Calculated properties

LiAgAlGaS4 (space group I-4, tetragonal) | vdW-DF2 | orientationally averaged effective hole mass (harmonic average): 1.279 m₀ | Hill-averaged shear modulus G_H: 21.65 GPa | aggregate Young's modulus Y (VRH): 56.63 GPa | highest phonon frequency at q = 0 for the cell used in the calculation: 412.7 cm⁻¹ | LiAgAl2S4–LiAgGa2S4 mixing energy (I-42m endmembers as reference): 0.663 meV/atom | Voigt-Reuss-Hill Poisson ratio ν_VRH: 0.308
CaPd2AgZn2 (space group P-3m1) | DFT (PBEsol) | formation energy: -0.42 eV per atom
AgGaSe2 (space group P-4m2, tetragonal) | r2SCAN meta-GGA | frequency of the lowest Γ-point optical mode (negative values denote imaginary frequencies): 37.16 cm⁻¹ | κ_l,avg (300 K): 1.530 W/mK | lattice contribution to the thermal conductivity normal to the c axis at 300 K: 1.757 W/mK | lattice contribution to the c-axis thermal conductivity at 300 K: 1.075 W/mK | direction-averaged lattice contribution to the thermal conductivity at 300 K with every element isotopically pure: 1.539 W/mK; vs lab value: AgGaSe2 (I-42d): thermal conductivity = 1.1 W/(m K) (single crystal, in the basal plane), thermal conductivity = 1 W/(m K) (single crystal, along c); AgGaSe2 (chalcopyrite, I-42d): thermal conductivity = 0.011 W/(cm K), or 1.1 W/(m K) (single crystal)
ZrSnSe3Te (space group P3m1, trigonal) | rVV10 (remark: without LO-TO splitting) | highest phonon wavenumber at q = 0 (without LO–TO splitting): 227 cm⁻¹
TiWInC (space group P-6m2) | r2SCAN meta-GGA | phonon-limited in-plane resistivity ρ_ab at 300 K: 39.27 μΩ-cm | ρ_ph(300 K) along c: 66.46 μΩ-cm | λ_e-ph: 0.453 | mean free path l_e of conduction electrons at 300 K: 3.913 nm
Ga2AlP3 (space group P3m1, trigonal) | DFT (PBEsol) | V/N: 20.2 Å3/atom
Ga4InAs5 (space group I-4m2) | HSE06 hybrid DFT | formation energy: -0.43 eV per atom
KMg2Cd2Bi3 (space group R-3m, rhombohedral) | DFT-LDA (remark: doubtful: the cell isn't fully relaxed) | formation energy: -0.24 eV per atom